Simulation summary

[r2SCAN+U] SrMnTeO₆ [No. 149]: bulk modulus = 109 GPa
[DFT-r2SCAN] K₃Cu₂MgF₉ [No. 123]: Cu magnetic moment = 0.77 μ_B
[DFT-r2SCAN] Zr5NbRu4 [P4/mmm]: Zr 4d orbital occupancy per atom = 2.9, DOS-weighted average of E − EF over occupied Zr 4d states = -2.57 eV, Nb 4d orbital occupancy per atom = 4.3, DOS-weighted average of E − EF over occupied Nb 4d states = -1.52 eV, Ru 4d orbital occupancy per atom = 7.4, DOS-weighted average of E − EF over occupied Ru 4d states = -2.68 eV
[DFT-r2SCAN] AgZnSb [No. 39]: main component Vzz of the EFG tensor at Sb = -5.67 ×10²¹ V/m², asymmetry parameter of the electric field gradient at Sb = 0.49, absolute value of the nuclear quadrupole coupling constant of antimony = 74.5 MHz, position of the highest-frequency peak in the antimony NQR spectrum = 21.4 MHz
[DFT-r2SCAN] TiMnIrSi [No. 216]: Ti 3d orbital occupancy per atom = 2.9, barycentre of the filled part of the Ti 3d band referenced to the valence band edge Ev = -3.00 eV, Mn 3d orbital occupancy per atom = 6.2, barycentre of the filled part of the Mn 3d band referenced to the valence band edge Ev = -1.44 eV, Ir 5d orbital occupancy per atom = 8.0, barycentre of the filled part of the Ir 5d band referenced to the valence band edge Ev = -4.26 eV
[DFT-r2SCAN] Co2RhIr [P4mm]: volume per atom = 12.6 Å^3/atom
[DFT-r2SCAN] Ba₃AuGa [No. 69]: volume per atom = 36.2 Å^3/atom
[DFT-r2SCAN] Zr₃Mn₄Si₄ [No. 71]: volume per atom = 15.6 Å^3/atom
[DFT-r2SCAN] TaNbInC [No. 164]: average net Bader charge per Ta atom = 1.26 e, average net Bader charge per Nb atom = 1.21 e, average net Bader charge per In atom = -0.51 e, average net Bader charge per C atom = -1.96 e
[DFT-HSE06] RbCu(CO3)2 [R-3]: computed direct gap Eg^dir = 2.08 eV
[DFT-r2SCAN] K₂CuRh₃F₁₂ [No. 12]: minimum copper–fluorine bond distance d_min = 1.97 Å, minimum rhodium–fluorine bond distance d_min = 1.98 Å, minimum potassium–fluorine bond distance d_min = 2.66 Å
[DFT-r2SCAN] Ca₂Ir₂GaSn₃ [No. 8]: absorption cross section per particle volume (C_abs/V) for a small sphere immersed in water, 400 to 700 nm = 18 μm²/μm³, absorption cross section per particle volume (C_abs/V) for a small sphere immersed in water, 700 to 1350 nm = 6.8 μm²/μm³
[DFT-r2SCAN] Mg₄Ag₃In [No. 123]: hyperbolic spectral bandwidth Δ(ħω) = 0.00 eV, mean ε2 over 800–2500 nm (interband only, no Drude term) = 40
[DFT-r2SCAN] NaAgIrCl₆ [No. 163]: ΔHf = -0.95 eV/atom
[DFT-r2SCAN] Sr₂NpO₅ [No. 15]: minimum neptunium–oxygen bond distance d_min = 1.96 Å, minimum strontium–oxygen bond distance d_min = 2.45 Å
[DFT-r2SCAN] Zr5CrSb2 [I4/mcm]: absolute value of the nuclear quadrupole coupling constant of antimony = 166 MHz, position of the highest-frequency peak in the antimony NQR spectrum = 44.2 MHz
[DFT-r2SCAN] Ag₂Au₂Zn₇ [No. 12]: imaginary part of the dielectric constant due to interband transitions at 0.5 eV = 95, imaginary part of the dielectric constant due to interband transitions at 0.75 eV = 44, imaginary part of the dielectric constant due to interband transitions at 1 eV = 26, imaginary part of the dielectric constant due to interband transitions at 1.25 eV = 25, imaginary part of the dielectric constant due to interband transitions at 1.5 eV = 23, imaginary part of the dielectric constant due to interband transitions at 2 eV = 17
[DFT-r2SCAN] Ti₂PdC [No. 194]: mean ε2 over 800–2500 nm (interband only, no Drude term) = 35
[DFT-r2SCAN] Ba₄Zn₅Al [No. 107]: plasma energy ħω_p = 1.32 eV, RMS Fermi velocity = 2.33 ×10⁵ m/s, ρ·λ = 72.0 ×10⁻¹⁶ Ω m², lowest free-carrier plasma energy = 1.25 eV, max. plasma freq. = 1.45 eV, figure of merit ρλ along the optimal transport axis = 59.5 ×10⁻¹⁶ Ω m²
[DFT-r2SCAN] CaCu₆Sb₂ [No. 123]: reflectance at a wavelength of 450 nm = 41 %, reflectance at a wavelength of 550 nm = 51 %, reflectance at a wavelength of 633 nm = 57 %, reflectance at a wavelength of 650 nm = 57 %
[DFT-r2SCAN] zinc hydroxide fluoride (Zn(OH)F) [No. 62]: bandgap (r2SCAN, SOC not included) = 3.40 eV [expt.: Zn(OH)F (Pna21): optical gap 3.6 eV (298 K, direct transition assumed, UV-Vis Tauc plot)]
[DFT-r2SCAN] Sc₅RuRh₄ [No. 123]: plasma energy ħω_p = 4.23 eV, RMS Fermi velocity = 6.34 ×10⁵ m/s, ρ·λ = 19.1 ×10⁻¹⁶ Ω m², lowest free-carrier plasma energy = 4.13 eV, max. plasma freq. = 4.29 eV, figure of merit ρλ along the optimal transport axis = 18.0 ×10⁻¹⁶ Ω m²
[r2SCAN+rVV10] Rb₂YbBr₄ [No. 139]: barycentre of the filled part of the Br 4p band referenced to the valence band edge Ev = -5.19 eV
[r2SCAN+rVV10] Cs₂Li₂PaSe₄ [No. 12]: bulk modulus = 31 GPa